DFT results

C18H20CuN6O10 in #2 was studied in HSE06, where its calculated minimum direct band gap equals 3.62 eV. Li4CuH5 in R-3m was studied in r²SCAN + spin-orbit coupling, where its spin-orbit-induced spin splitting in the valence band equals 0.00 meV, its linear-in-k valence-band spin-splitting parameter equals 0.00 eV Å, its magnitude of the conduction-band spin splitting equals 0.00 meV and its CB spin-splitting coefficient α equals 0.00 eV Å. BaEuMgSb2 in #36 was studied in r²SCAN+rVV10, where its ΔE_f equals -1.17 eV atom⁻¹. Sr6YGa(BO3)6 in #148 was studied in r2SCAN, where its elastic modulus c15 equals 7.8 GPa. Ag2Ru2O7 in Fd-3m was studied in HSE06, where its calculated energy band gap equals 0.00 eV. Ta3Co3N in #227 was studied in r2SCAN, where its elastic modulus c11 equals 412 GPa, its elastic modulus c12 equals 160 GPa and its elastic modulus c44 equals 78.8 GPa. SrLaY2Fe in #123 was studied in r2SCAN, where its ΔE_f equals 0.19 eV atom⁻¹. Within r2SCAN, Y3Ni2Ge3 in #63 is found to have an average Bader charge of Y of 1.64 e, an average Bader charge of Ni of -0.74 e and an average Bader charge of Ge of -1.15 e. Within r²SCAN+rVV10, LiOH in #129 is found to have an elastic modulus c11 of 76.7 GPa, an elastic modulus c12 of 17.5 GPa, an elastic modulus c13 of 12.6 GPa, an elastic modulus c33 of 25.1 GPa, an elastic modulus c44 of 2.9 GPa and an elastic modulus c66 of 41.6 GPa. Within r2SCAN, Ta2Se in #12 is found to have a density of electronic states at ε_F of 0.50 per eV per atom. CaMg3Pd in #62 was studied in r2SCAN, where its Pd quadrupolar coupling magnitude equals 45.7 MHz and its highest pure quadrupole resonance frequency of palladium equals 13.6 MHz. Ca2PtCu3Sn4 in #115 was studied in r2SCAN, where its V/N equals 21.4 Å^3/atom.